Simulation summary

GGA-PBEsol run on TaPt9Ga2 (No. 123), Pb on the Ga site, substitution level 1/8 finished: electronic density of states near the Fermi level (within about 0.4 eV) = 0.391 states/eV per atom